MgAg2Sn [P4/mmm], Al substituting for Sn, 1 in 8 by HSE12s → N(E) within ~0.4 eV of E_F 0.261 states/eV per atom
monoclinic Hf₈C₃N₂ [C2/m, no. 12], neutral V_{Hf} defect (next to 3 C and 1 N), simulation box of 26 atoms by r2SCAN+SOC → N(E) within ~0.4 eV of E_F 0.373 states/eV per atom
Ca4Nb4SnGe3 [Amm2] by r2SCAN → N(E) within ~0.4 eV of E_F 0.579 states/eV per atom, mixing enthalpy with respect to I4/mmm CaNbGe and I4/mmm CaNbSn 10.32 meV per atom
hexagonal Ti₄SnBiN₂ [P-6m2, no. 187] by LDA → N(E) within ~0.4 eV of E_F 0.595 states/eV per atom
trigonal TiMnTe₄ [P-3m1, no. 164] by LDA → N(E) within ~0.4 eV of E_F 0.679 states/eV per atom, near-E_F spin polarization -17.91 %, largest atomic spin magnetic moment 2.810 Bohr magnetons
tetragonal Pt₅NiP [P4/mmm, no. 123], Cu_{Ni} defect, sublattice concentration 1/4 by PBEsol → N(E) within ~0.4 eV of E_F 0.989 states/eV per atom, near-E_F spin polarization -21.80 %, largest atomic spin magnetic moment 0.675 Bohr magnetons
TiMo2S6 [Cm], Bi substituting for Mo (site 2 of 2), 1 in 6 by r2SCAN → N(E) within ~0.4 eV of E_F 0.327 states/eV per atom
tetragonal Ru₂RhAl₃ [P4/mmm, no. 123] by r2SCAN+rVV10 → N(E) within ~0.4 eV of E_F 0.549 states/eV per atom
trigonal Pt₂Ni₃Sn₄ [P3m1, no. 156] by r2SCAN+rVV10 → N(E) within ~0.4 eV of E_F 0.418 states/eV per atom
tetragonal Ti₂NiB₂ [P4/mbm, no. 127], Cu_{Ni} defect, sublattice concentration 1/8 by r2SCAN → N(E) within ~0.4 eV of E_F 0.581 states/eV per atom
Sc4Zr5 [I4/mmm] by HSE06 → N(E) within ~0.4 eV of E_F 1.014 states/eV per atom
trigonal In₂AlN₂As [P3m1, no. 156] by LDA → N(E) within ~0.4 eV of E_F 0.088 states/eV per atom